First-principles data

According to DFT (PBEsol), KRhF6 (R-3) has a magnetic moment per atom of 0.25 μB per atom. According to PBEsol+SOC, Mn3Pt (Pm-3m) (biaxial ε_∥ = +3%, (110) plane) (remark: doubtful) has a magnetic moment per atom of 0.55 μB per atom. According to DFT (PBEsol), PbMoF6 (R-3m) (on the lattice of BaMoF6) has a magnetic moment per atom of 0.25 μB per atom. According to hybrid DFT (HSE06), GdSH (P63/mmc) has a magnetic moment per atom of 2.33 μB per atom.